DFT results

formula  case  theory  remark  result
OH-terminated amorphous HfO<sub>2</sub> (6.7 OH nm⁻²)  reaction O-H* + GaMe3 → O-GaMe2* + CH4 (GaMe3 = trimethylgallium) at a full inhibitor layer of (dimethylamino)trimethylsilane (bound by SiMe3(NMe2) + H* → SiC3H9* + C2H7N; 2.5 per nm²), less one molecule per cell,, cell footprint 1.19 nm²  r2SCAN+rVV10  one patch of a glass that a learned potential made  atoms-in-molecules (AIM) charge of the reacting Ga atom at the transition state 1.48 e; atoms-in-molecules (AIM) charge of the reacting C atom at the transition state -0.49 e
clean Ru(0001) surface  reaction C9H22NO3Si* → C9H21NO3Si + H* at a full inhibitor layer of (3-aminopropyl)triethoxysilane (bound by APTES → SiC9H22NO3* + ½ H2; 1.3 per nm²), cell footprint 1.57 nm²  transition-state theory on r2SCAN+rVV10  this method missed its lab check on layers' densities and losses  Arrhenius E<sub>a</sub>,fwd at 250 °C 0.40 eV; log10 of the forward Arrhenius prefactor in s⁻¹ at 250 °C 13.4; log10[k₊ (s⁻¹)] for the forward reaction at 250 °C 9.6; log10 of the reverse rate constant in s⁻¹ at 250 °C 5.4; Arrhenius activation energy for desorption of the gaseous product at 250 °C 3.60 eV; log10 of the prefactor of desorption of the gaseous product in s⁻¹ at 250 °C 22.7
NH<sub>2</sub>/NH-terminated amorphous Si<sub>3</sub>N<sub>4</sub> (4.3 NH<sub>2</sub>/nm², 4.3 NH/nm²)  reaction [C2H5S2]* + Ru(tmm)(CO)3 → [C2H5S2]Ru(tmm)(CO)2* + CO (Ru(tmm)(CO)3 = tricarbonyl(trimethylenemethane)ruthenium) at a full inhibitor layer of 1,2-ethanedithiol (bound by ethanedithiol + NH2* → C2H5S2* + NH3; 3.4 per nm²), less one molecule per cell,, cell footprint 1.16 nm²  r2SCAN+rVV10  an unconfirmed saddle; one patch of a glass that a learned potential made; the reference layer relaxed to a lower form; the slab has a lower form  transition-state Ru–S distance (reacting atoms) 3.04 angstrom; transition-state Ru–C distance (reacting atoms) 2.61 angstrom
distorted cubic TaN(100), bare  reaction aniline → NHPh* + H* (by N-H scission, on the surface's metal atoms), cell footprint 1.54 nm²  r2SCAN+rVV10  not checked against measurements; a structure isn't fully relaxed; the ideal slab's distortion is peculiar to this cell  ΔE<sub>r</sub> for forming the adsorbed products from the non-interacting reactants -2.45 eV
clean Mo(110) surface  reaction Si(OH)(OtBu)3 → Si(OtBu)3* + OH* (Si(OH)(OtBu)3 = tris(tert-butoxy)(hydroxy)silane) at a full inhibitor layer of aniline (bound by aniline → C6H6N* + ½ H2; 2.6 per nm²), less one molecule per cell,, lateral cell area 1.54 nm², under 10 Pa of gas  transition-state theory on rev-vdW-DF2//r2SCAN+rVV10  not checked against measurements; from a constrained structure, not a true saddle; the product can fall back, so it assumes a further step that takes 1 s; with estimated vibrations  log10 of the site-normalised net rate (s⁻¹) at 150 °C, parallel reactions not considered -8.8; log10 of the site-normalised net rate (s⁻¹) at 250 °C, parallel reactions not considered -8.7; log10 of the site-normalised net rate (s⁻¹) at 350 °C, parallel reactions not considered -9.9
OH-terminated amorphous InGaZnO<sub>4</sub> (6.9 OH nm⁻²)  reaction O-H* + MoOCl4 → O-MoOCl3* + HCl, cell footprint 1.16 nm²  ωB97M-V//r2SCAN+rVV10  not checked against measurements; one patch of a glass that a learned potential made; other bonds change too; the slab has a lower form  overall reaction energy, separated reactants to separated products -1.72 eV
bare C54-phase TiSi<sub>2</sub>(001)  reaction C5H13O2Si* + H2O → C5H14O2Si + OH* at a full inhibitor layer of trimethoxy(propyl)silane (bound by Si(nPr)(OMe)3 → SiC5H13O2* + CH3O*; 1.3 per nm²), cell footprint 1.57 nm²  rev-vdW-DF2//r2SCAN+rVV10  r2SCAN+rVV10 missed its lab check on layers' densities and losses; the slab has a lower form  activation barrier relative to the adsorbed state 0.64 eV; transition-state energy referenced to the reactants at infinite separation -0.17 eV; ΔE<sub>r</sub> for forming the adsorbed products from the non-interacting reactants -0.83 eV; overall reaction energy, separated reactants to separated products 0.57 eV; energy required to desorb the gaseous product 1.40 eV
clean W(110) surface  bis(acetylacetonato)dioxomolybdenum adsorbed on a full inhibitor layer of butanethiol (bound by BuSH → C4H9S* + ½ H2; 6.1 per nm²), cell footprint 1.48 nm²  transition-state theory on rev-vdW-DF2//r2SCAN+rVV10  not checked against measurements; with estimated vibrations  decadic logarithm of the molecular desorption rate constant in s⁻¹ at 150 °C 12.7